| crystal | system | theory | remark | result |
|---|---|---|---|---|
| amorphous HfO₂ with a surface F density of 6.7 nm⁻² | MoOCl4 adsorbed, 1.19 nm² cell | r2SCAN+rVV10 | one patch of a glass that a learned potential made; the slab has a lower form | shortest distance from the molecule's Mo to the surface's F 2.18 Å; shortest distance from the molecule's Cl to the surface's Hf 2.76 Å; elongation of the molecule's most stretched Mo-Cl bond on adsorption 5 %; net Bader charge of the adsorbed molecule 0.02 e |
| amorphous SiO2 with 4.1 OH per nm², carrying the product of O-H* + Mo(MeCp)(CO)2(NO) → O-Mo(CO)2(NO)* + MeCpH | reaction Mo(CO)2(NO)* + H2 → MoH(CO)2(NO)* + H* (with that H on an atom that held the fragment), 1.45 nm² cell | r2SCAN+rVV10 | one patch of a glass that a learned potential made; the slab has a lower form | length of the new H-O bond in the product 0.97 Å; length of the new Mo-H bond in the product 1.80 Å |
| bare (100) face of TiN | reaction MoCl5 → MoCl4* + Cl* at a full inhibitor layer of CF3C2H4SH (bound by CF3C2H4SH → C3H4SF3* + ½ H2; 5.6 per nm²), less one molecule per cell,, 1.78 nm² cell, gas at 10 Pa | transition-state theory on optB88-vdW//r2SCAN+rVV10 | not checked against measurements; its electronic state is in doubt; with estimated vibrations | Arrhenius activation energy of the reaction from the adsorbed state (400 °C) 1.38 eV; log10 of the rate constant of the reaction from the adsorbed state in s⁻¹ (400 °C) 0.4; log10 of the forward rate per site in s⁻¹, ignoring the reverse reaction (400 °C) -8.7 |
| Ru(0001) surface covered by a quarter monolayer of oxygen on hcp sites in a (2×2) pattern | reaction HfCl4 → HfCl3* + Cl* at a full inhibitor layer of (dimethylamino)trimethylsilane (bound by SiMe3(NMe2) → SiC3H9* + C2H6N*; 1.1 per nm²), 1.76 nm² cell | rev-vdW-DF2//r2SCAN+rVV10 | not checked against measurements | transition-state energy (relative to the separated reactants) -1.54 eV; activation barrier (from the adsorbed state) 0.26 eV; shift of the transition-state energy by the inhibitor (inhibited less uninhibited surface, each at its best site) 0.36 eV; reaction energy (from the separated reactants to the adsorbed products) -1.58 eV |
| bare tungsten(110) | bis(ethylbenzene)molybdenum adsorbed on a full inhibitor layer of aniline (bound by aniline → C6H6N* + ½ H2; 2.7 per nm²), 1.48 nm² cell, gas at 10 Pa | transition-state theory on optB88-vdW//r2SCAN+rVV10 | not checked against measurements; a structure isn't fully relaxed; with estimated vibrations | log10 of the equilibrium fractional coverage by the intact molecule, ignoring reactions (250 °C) -4.2 |